Task: estimate the r²SCAN on HSE06 geometries result for a defect pair of Zr at the Hf position and C at the O position (ZrHf–CO) in monoclinic hafnium oxide (charge -1, spin 1/2, on the O site with 4 Hf at a mean 2.20 Å, about C1 symmetry, nucleus: O with 4 Hf at 2.15 to 2.23 Å, 2.68 Å from the atom with the most spin) (remark: this charge is never the stable one; in a test radical the isotropic part was over 25% off the all-electron value).
Answer: isotropic ¹⁷O hyperfine coupling a -13.8 MHz and axial ¹⁷O hyperfine coupling b (A∥ = a + 2b) -5.84 MHz

Task: estimate the HSE result for a defect pair of interstitial H and Hf at the Al position (Hᵢ–Hf_Al) in theta-alumina (charge -1, spin 1/2, on the Al site with 6 O at a mean 1.93 Å, about Cs symmetry, nucleus: O with 3 Al at 1.77 to 1.82 Å, 3.48 Å from the atom with the most spin).
Answer: isotropic ¹⁷O hyperfine coupling a -68.6 MHz, axial ¹⁷O hyperfine coupling b (A∥ = a + 2b) -7.98 MHz, quadrupole coupling eQVzz/h of ¹⁷O 3.60 MHz, field-gradient asymmetry η 0.09, net spin on the atom (in its Voronoi cell) 0.054 electrons and net s spin on the atom (in its PAW sphere) 0.008 electrons

Task: estimate the PBEsol on HSE06 geometries result for a defect pair of interstitial H and Mg at the Zr position (Hᵢ–Mg_Zr) in monoclinic zirconia (charge 0, spin 1/2, about C1 symmetry, nucleus: O with 1 Mg at 2.12 Å and 3 Zr at 2.15 to 2.26 Å, 2.61 Å from the atom with the most spin) (remark: this charge is never the stable one).
Answer: isotropic ¹⁷O hyperfine coupling a -3.18 MHz, axial ¹⁷O hyperfine coupling b (A∥ = a + 2b) -6.63 MHz and net spin on the atom (in its Voronoi cell) 0.041 electrons

Task: estimate the PBEsol on HSE06 geometries result for a defect pair of In at the Ga position and Fe at the Ga position (InGa–FeGa) in beta-gallium oxide (C2/m, #12) (charge 0, spin 5/2, on the Ga site with 6 O at a mean 2.00 Å and the Ga site with 6 O at a mean 2.00 Å, about C1 symmetry, nucleus: O with 3 Ga at 1.86 to 2.07 Å and 1 Fe at 2.10 Å, 2.1 Å from the atom with the most spin).
Answer: isotropic ¹⁷O hyperfine coupling a -9.83 MHz, axial ¹⁷O hyperfine coupling b (A∥ = a + 2b) -2.59 MHz, quadrupole coupling eQVzz/h of ¹⁷O -2.64 MHz and net spin on the atom (in its Voronoi cell) 0.089 electrons